First-principles data

- amorphous InGaZnO4 of low density (5.24 g/cm³), Ga atom (bonded to 4 O at 1.80 to 1.89 Å), defect-free, quenched sample 7: LAK on r2SCAN geometries (remark: such values missed their lab check; a learned potential made the glass) ⁷¹Ga quadrupolar coupling constant C_Q 23.7 MHz
- Ge(001)-(2×1):H surface, apart from the reacting sites, reaction H2Se(g) → SeH* + H* (dissociative adsorption) at the two atoms of one dimer (bare Ge and bare Ge), 2.56 nm² supercell: r2SCAN+rVV10 (remark: not checked against measurements) E$_{ads}$ of the unreacted molecule (negative = bound) -0.72 eV, energy of the product relative to the separated reactants -2.09 eV
- Sc-substituted wurtzite GaN (33.3% cation-site substitution), (0001) growth plane, 0% biaxial strain, disorder represented by a single quasi-random Ga$_{32}$Sc$_{16}$N$_{48}$ supercell: r2SCAN+rVV10 mean basal-plane Born effective charge of Ga (⊥ c) 2.71 e, mean Born effective charge of gallium parallel to the c axis 2.81 e, mean basal-plane Born effective charge of Sc (⊥ c) 3.03 e, mean Born effective charge of scandium parallel to the c axis 3.29 e, mean basal-plane Born effective charge of N (⊥ c) -2.82 e, mean Born effective charge of nitrogen parallel to the c axis -2.97 e
- elemental Ru in bulk form (P63/mmc), etch reaction Ru(s) + HCOOH(g) → Ru(HCOO)(g) + 0.5 H2(g): rev-vdW-DF2//r2SCAN+rVV10 (remark: only r2SCAN+rVV10 has a lab check's verdict) overall energy of reaction per atom etched 6.04 eV
- the gas-phase dissociation RhMeF → RhF + CH3: r2SCAN-D4//ωB97X-D3(BJ) (remark: not checked against measurements; an electronic state is unsure) BDE(0 K) 2.27 eV
- a free-standing (001) film of 6 cation layers cut from polar orthorhombic (Pca21) HfO2, polar axis c, 1×2 cell, with 2 × (OH⁻ added on the positive face and H⁺ added on the negative face), doped with 1 Ti for Hf per 52 Å² cell, dopants in the middle layers: PBEsol on r2SCAN+rVV10 geometries (remark: not checked against measurements) energy to dissolve rutile TiO$_2$ in the host and precipitate monoclinic HfO$_2$ 0.197 eV per Ti
- aqueous cleavage of the Si-O bond of Si(OH)2-O in the ring Si(OH)2O(Si(OH)2O)3 (a cluster model of SiO2) by HF with H3O⁺, associative mechanism, 3 additional explicit waters, preformed etchant complex at 1 mol/L: ωB97M-V/C-PCM//B3LYP-D4 (remark: this method missed its lab check) Gibbs free energy barrier at 25 °C (largest rise from the reactants or any preceding minimum) 52.5 kJ mol⁻¹, lg(k/s⁻¹) per bond from Eyring theory at 25 °C and c(preassociated etchant) = 1 mol/L 3.6
- gas-phase dissociative ionization e⁻ + GaMe2(OH2) → GaMe2 + H2O⁺ + 2 e⁻: r2SCAN-D4//ωB97X-D3(BJ) (remark: not checked against measurements) reaction threshold energy from thermochemistry at 0 K 12.69 eV